Calculated properties

Within ωB97M-V//ωB97X-D3(BJ), the gas-phase ligand exchange WOCl4 + GeH4 → WH(O)Cl3 + GeH3Cl (remark: not checked against measurements; part of the path wasn't followed, so the barrier may be higher) is found to have an activation enthalpy at 298 K (from separated reactants, singlet path) of 90.3 kJ/mol.
Fe on C's site in 3C-SiC in F-43m (charge +3, 3 unpaired electrons, Fe relaxed off the site, like an interstitial beside a vacancy, no free-carrier scattering, 1e20 defects/cm³) was studied in HSE06 (partly with r2SCAN force constants) + T-matrix and Boltzmann transport (remark: the same calculation in r2SCAN missed its lab check on dopants that give free carriers; the defect's scattering is probably a little low; leaves out scattering by the defect's spin or reorientation; may not be converged in the phonon mesh; from a small supercell, whose images affect the defect strongly), where its lattice thermal conductivity at 300 K (with only the defect's force-constant change) equals 208 W/(m K).
An O atom (bonded to 2 In and 2 Ga; 3.08 Å from the defect) at interstitial H (charge -1; as H on metal; nearest metals In at 1.7 Å, In at 2.3 Å, Ga at 3.0 Å, In at 3.1 Å and Ga at 3.1 Å) in amorphous In-Ga-O with In:Ga = 1:2 was studied in LAK on r2SCAN geometries (remark: such values missed their lab check; a learned potential made the glass; usually not the lowest form at this charge), where its quadrupole coupling C_Q of ¹⁷O equals -3.19 MHz.
Within r2SCAN molecular dynamics, the recoil ejection of Si from the surface of bare C54-TiSi2(001) (kick along the outward normal to the Si atom, which has 4 Si-Ti and 3 Si-Si bonds to the surface and is outermost, 1.57 nm² cell at 0 K, one trajectory after a recoil of 5.949 eV) is found to have a gain in potential energy (at 80.44 fs) of 4.82 eV, a gain in potential energy (at 107.01 fs) of 5.13 eV and a gain in potential energy (at 138.81 fs) of 5.16 eV.
gaseous WCl5(NMe3) (name: pentachloro(trimethylamine)tungsten) was studied in binary-encounter-Bethe (BEB) theory on Hartree-Fock orbitals with an ωB97M-V threshold (remark: not checked against measurements; its ionization threshold is unsure), where its total electron-impact ionization cross section at 10 eV equals 0.143 Å², its total electron-impact ionization cross section at 12 eV equals 0.407 Å², its total electron-impact ionization cross section at 15 eV equals 2.84 Å², its total electron-impact ionization cross section at 20 eV equals 9.43 Å², its total electron-impact ionization cross section at 30 eV equals 19.0 Å² and its total electron-impact ionization cross section at 50 eV equals 27.1 Å².
A Cl atom (in Cl2HHfO; bonded to Hf; accepting an H bond from O; one of 2 alike) of the adsorbed product of the step O-HfCl3* + H2O → O-HfCl2(OH)* + HCl (earlier: HfCl4 binds at O-H and loses Cl as HCl) on OH-terminated amorphous InGaZnO4 (6.9 OH nm⁻²) (adsorbed at an areal density of 0.86/nm²) was studied in r2SCAN on r2SCAN+rVV10 geometries (remark: one small patch, and a learned potential made the glass; the surface is metastable, as it has a lower form; the product may have lower forms), where its Bader charge of Cl (ground state) equals -0.72 e, its Bader charge of Cl (with the core hole, counting its charge) equals 0.03 e, its adsorbate's gain of Bader electrons with the core hole (which overstates the charge transfer) equals 0.20 and its range of the initial-state Cl 2p3/2 shifts over the like atoms (highest less lowest) equals 0.20 eV.
Within r2SCAN, a P substitutional on O (P_O) in zinc oxide (ZnO) (net magnetization 1 μB (q = +2), 0 μB (q = +1)) (remark: one charge is never the lowest (negative U); the spin is unsure; such energies were too low in their lab check) is found to have a vertical emission energy if radiative (electron capture at charge +2) of 0.22 eV and a vertical photoionization energy (hole release from charge +2) of 1.04 eV.
Rh(hfac)(CO)2 adsorbed on Rh(111) precovered with 5.7 CO per nm² (1.57 nm² cell, hfac: hexafluoroacetylacetonate) was studied in rev-vdW-DF2, where its longest C-F bond length within the adsorbate equals 1.36 Å.
Within DD-PBE0 on r2SCAN+rVV10 geometries, Na/Nb co-doped BaTiO3 perovskite (2 Na replacing Ba and 2 Nb replacing Ti per 8 f.u.) (stress-free monoclinic Cm structure, one SQS configuration) (remark: not checked against measurements) is found to have a calculated band gap of 3.6 eV.
Within r2SCAN, an O atom (bonded to 1 In and 3 Zn; 2.99 Å from the defect) at an O vacancy holding two H (charge +2; as one H on metal and a hydroxyl; the missing O was bonded to 2 In and 2 Zn; nearest metals Zn at 1.9 Å, In at 2.4 Å, Zn at 2.7 Å, In at 2.7 Å and Zn at 3.1 Å) in amorphous In-Zn-O with In:Zn = 1:2 (remark: such values missed their lab check; a learned potential made the glass) is found to have a quadrupole coupling C_Q of ¹⁷O of -3.71 MHz and a field-gradient asymmetry η of 0.46.
H interstitial near the amorphous ZrO2/amorphous Al2O3 interface (host a-ZrO2, depth from interface 2: 1.6 Å, bonded neighbors: 1 O at q = +1, 2 Zr at q = -1) was studied in HSE06 (remark: one site in one model; a metastable level; the H stays a proton, with its electrons on the stack's own atoms; its depth differs with its charge; this method missed its lab check), where its transition level above valence band of amorphous ZrO2 (+1/0) equals 4.85 eV, its transition level below conduction band of amorphous ZrO2 (+1/0) equals 0.22 eV, its transition level above valence band of amorphous Al2O3 (+1/0) equals 4.46 eV, its transition level below conduction band of amorphous Al2O3 (+1/0) equals 0.98 eV, its transition level above valence band of amorphous ZrO2 (0/-1) equals 2.27 eV and its transition level below conduction band of amorphous ZrO2 (0/-1) equals 2.80 eV.
A surface Pt atom (bonded to 9 Pt, and to Ru of the adsorbate; 0.8 Å below the adsorbate-free surface's top heavy atom) beside the adsorbed product of the step RuCp2 → C10H9Ru* + H* (RuCp2 dissociates at a C-H bond of a ring) on Pt(111) slab with a p(2×2) array of O adatoms in threefold fcc positions (¼ monolayer) (adsorbed at an areal density of 0.94/nm²) was studied in r2SCAN on r2SCAN+rVV10 geometries (remark: the program warned about the relaxation's electronic state; the product may have lower forms), where its Bader charge of Pt (ground state) equals -0.03 e and its Bader charge of Pt (with the core hole, counting its charge) equals 0.02 e.
An Ir interstitial defect (Ir_i) in trigonal tantalum carbide (Ta2C) in No. 164 was studied in optB86b-vdW on r2SCAN geometries (remark: not checked against measurements), where its solution energy (against bulk Ir) equals 5.10 eV.
Within rev-vdW-DF2, an ordered monolayer of the alcohol C4H10O (R-OH → RO* + H*, R = butyl, H* on a surface anion) on uncoated rutile-phase SnO2(110) (packing density 4.66 molecules/nm², 2 per supercell) (remark: this kind of calculation missed its lab check; sensitive to the slab's thickness; protons moved, so the layer isn't quite the equation's product) is found to have a monolayer thickness (from the uncoated surface's top atom to the molecules', not counting H) of 5.0 Å.
Within r2SCAN+rVV10//rev-vdW-DF2, the reaction Si3H8* + F* → SiH3SiH2SiH2* + HF* on Si-terminated IrSi(011) (axes b < a < c) precovered with 5.1 F per nm² (lateral cell area: 1.57 nm²) (remark: not checked against measurements; an adsorbed state may be short-lived; it may split as it lands; the surface itself rearranges; the layer rearranges into a higher form than its reference, and a lower one may exist) is found to have a reaction energy (each species adsorbed separately) of -1.33 eV.
a-Ga-Sn-Zn-O (Ga:Sn:Zn = 1:2:4) containing an H_i defect (averaged over sites, Fermi level at EC, chemical potential from ½H2) was studied in HSE06 (remark: a learned potential made the glass; not checked against measurements), where its formation energy (charge +1) equals -0.78 eV, its formation energy (charge -1) equals -0.04 eV and its formation energy (charge -1, counting only the hydride at -1) equals 1.01 eV.